Computed values

r²SCAN+rVV10 predicts that an N atom (in C6H19N3OTa; bonded to 2 C and Ta; N-C 1.46 Å, N-Ta 1.98 Å; one of 2 alike) of the adsorbed product of the step O-Ta(NMe2)4* + H2O → O-Ta(NMe2)3(OH)* + HNMe2 (earlier: Ta(NMe2)5 binds at O-H and loses NMe2 as HNMe2) on OH-terminated α-cristobalite SiO₂(101) bearing 4.9 single Si–OH groups per square nanometer (0.61 nm⁻² coverage) (remark: the product may have lower forms) has a vertical distance above the highest heavy atom of the adsorbate-free surface of 3.1 angstrom.
r²SCAN+rVV10 gives a Cl atom (bonded to Ta; Cl-Ta 2.32 Å; one of 2 alike) of intact adsorbed TaCl5 on hydroxylated m-HfO₂(-111) with terminal and bridging OH coverages of 2.3 and 2.3 nm⁻² (0.76 nm⁻² coverage) (remark: a bond of the surface opens) a vertical distance above the highest heavy atom of the adsorbate-free surface of 1.6 angstrom.